First-principles data

compound  system  method  remark  core-level Hf 4f binding-energy shift (relative to the perfect crystal) [eV]
monoclinic HfO2  C_O-F_O, charge -1, on the O site with 4 Hf at 2.14 to 2.25 Å and the O site with 3 Hf at 2.04 to 2.14 Å, atom: Hf with 5 O at 2.06 to 2.26 Å, 1 C at 2.11 Å and 1 F at 2.34 Å, 2.1 Å from the defect  HSE06 ΔSCF on r²SCAN geometries  such values missed their lab check, which had only other elements; the frozen core may make Hf's shifts 10 to 20% too large  -1.08